DFT results

K2ZnSe2 (Ibam) was studied in G₀W₀@r2SCAN (with r2SCAN's spin-orbit coupling added), where its theoretical least direct gap by G0W0 with spin-orbit coupling equals 3.91 eV and its theoretical excess of the least direct gap over the band gap by G0W0 with spin-orbit coupling equals 0.00 eV.
Within r²SCAN, Mg$_9$Zn$_2$GaSe$_{12}$ (magnesium zinc gallium selenide) (Cm) (remark: or more) is found to have a hole mass in the heaviest direction of 50 mₑ.
BaLa$_2$NiO$_5$ (barium lanthanum nickel oxide) (P4/nmm) was studied in r2SCAN+U, where its largest atomic moment equals 1.59 μB, its magnetisation equals 0.00 T and its lead of parallel spins over the best other order equals -140 meV per magnetic atom.
A neutral O vacancy in BaAg2O2 (I41/amd) was studied in r2SCAN+rVV10, where its change of the net moment by a vacancy equals 0.00 μB.
Within HSE06+D3, Bi$_4$CuNiMg$_2$Dy$_2$ (Pmm2) is found to have a formation energy of -0.62 eV per atom.
AlN (aluminum nitride) (Fm$\bar{3}$m) was studied in r2SCAN+rVV10, without spin-orbit coupling, averaged at 300 K, over all directions, where its mean hole mass equals 0.98 mₑ.
Ni$_2$B (nickel boride) (Pa$\bar{3}$) was studied in r²SCAN, where its net magnetic moment equals 0.00 μB per atom.
Au$_2$Na$_8$Te$_5$Cl$_{30}$ (P$\bar{1}$) was studied in r²SCAN, where its density equals 2.95 g/cm³, its energy above competing phases equals 32 meV/atom and its cohesive energy equals 2.61 eV/atom.
Rb$_8$IrSi$_{45}$ (rubidium iridium silicide) (P$\bar{4}$m2) was studied in r²SCAN, where its density equals 3.17 g/cm³, its energy above competing phases equals 30 meV/atom, its cohesive energy equals 4.17 eV/atom and its states at Fermi level equals 0.24 per eV per atom.
Within r²SCAN, a (010)-oriented AgCuPtPdNa$_2$ surface (P2$_1$/m) is found to have an adsorption energy of whole H2O in r2SCAN of -0.68 eV.
NbO2 (I41/a) was studied in HSE06, where its bulk modulus in HSE06 equals 235 GPa, its shear modulus in HSE06 equals 96 GPa and its Young's modulus in HSE06 equals 253 GPa. Experiment gives NbO2 (tetragonal, I41/a) a bulk modulus of 235.42 GPa (296 K, adiabatic, Hill average from single-crystal constants, ultrasonic pulse) and a shear modulus of 97.7 GPa (298 K, Hill average from single-crystal constants, ultrasonic pulse).
Within r²SCAN, KMnS$_2$ (potassium manganese sulfide) (I$\bar{4}$m2) is found to have a largest atomic moment of 3.71 μB, a magnetisation of 0.50 T, a size of the spin polarisation at Fermi level of 100 % and a lead of parallel spins over the best other order of 30 meV per magnetic atom.